Calculated properties

SSeSn (P63mc, no. 186) by r²SCAN+rVV10 -> field gradient Vzz (Sn) 0.62 ×10²¹ V/m², field gradient's asymmetry (Sn) 0.00, field gradient Vzz (Se) -5.41 ×10²¹ V/m², field gradient's asymmetry (Se) 0.00, field gradient Vzz (S) -5.94 ×10²¹ V/m², field gradient's asymmetry (S) 0.00
Tl2InPaSe4 (thallium indium protactinium selenide) (P2/m, no. 10) by r²SCAN+rVV10 -> calculated band gap with spin-orbit coupling 0.00 eV
intermetallic Ba9Pt2Au4 (P-3c1, no. 165) by DFT-r2SCAN -> mean Bader basin volume (Ba) 38.3 Å³, mean Bader basin volume (Pt) 46.5 Å³, mean Bader basin volume (Au) 49.5 Å³
K(UO2)2(C2O4)2(OH)·2H2O (P21/m, no. 11) by r²SCAN+U -> net magnetic moment 0.0 μB per atom
ScZr6Rh2 (C2/m) by DFT-r2SCAN -> bulk modulus 100 GPa
GeN2SnY4 (P-6m2, no. 187) by DFT-r2SCAN -> plasma frequency 3.69 eV, rms Fermi velocity 6.21 ×10⁵ m/s, resistivity times mean free path 23.6 ×10⁻¹⁶ Ω m², lowest plasma frequency 1.26 eV, highest plasma frequency 4.43 eV, resistivity times mean free path along best axis 16.6 ×10⁻¹⁶ Ω m²
hexagonal B2V by DFT-r2SCAN -> wavelength (dip in reflectance) 510 nm, reflectance (dip in reflectance) 45 %
CaWN3 (calcium tungsten nitride) (C2/m, no. 12) by DFT-r2SCAN -> hole mass (at 2° from c) 0.47 m_e, hole mass (along b) 3.6 m_e, hole mass (at 2° from the normal to the bc plane) 5.0 m_e
Mg3Zr2NbN6 (C2/m) by DFT-r2SCAN -> shear modulus 142 GPa, Young's modulus 345 GPa, Poisson ratio 0.21, density 5.39 g/cm³, hydrostatic bulk modulus 199 GPa, universal anisotropy index 0.39
K2MnTiS4 (Fddd) by r²SCAN+rVV10 -> band centre from the valence band top (filled shells, S 3p) -2.60 eV
Hg2MnF8 (mercury manganese fluoride) (C2/m, no. 12) by r²SCAN+U -> sizes of spin moments (with spin-orbit coupling, Mn) 2.50 μB, net spin moment (with spin-orbit coupling) 3.00 μB per formula unit
intermetallic TiFeIrSn (F-43m, no. 216) by DFT-r2SCAN -> volume 15 Å³ per atom
Na3Li2TcO6 (sodium lithium technetium oxide) (C2/m, no. 12) by DFT-r2SCAN -> electron mass (along b) 2.0 m_e, electron mass (at 2° from a) 2.0 m_e, electron mass (at 2° from the normal to the ab plane) 2.7 m_e
intermetallic Sr4Ir2Zn3 (C2/m, no. 12) by DFT-r2SCAN -> interband ε2 (3 eV) 7.8, interband ε2 (5 eV) 3.8
LiBe2AlSe4 (lithium beryllium aluminum selenide) (I-42m, no. 121) by DFT-r2SCAN -> electron density of states mass 0.52 m_e, effective density of conduction states at 300 K 9.4e+18 per cm³, distance to the next conduction band 0.00 eV, hole mass 0.81 m_e, hole density of states mass 2.1 m_e, effective density of valence states at 300 K 7.8e+19 per cm³
FeCrF5 (iron chromium fluoride) (P-1, no. 2) by r²SCAN+U -> electrons per atom (filled shells, Fe 3d) 6.1, band centre from the valence band top (filled shells, Fe 3d) -3.16 eV, electrons per atom (filled shells, Cr 3d) 3.8, band centre from the valence band top (filled shells, Cr 3d) -3.21 eV, electrons per atom (filled shells, F 2p) 5.7, band centre from the valence band top (filled shells, F 2p) -4.96 eV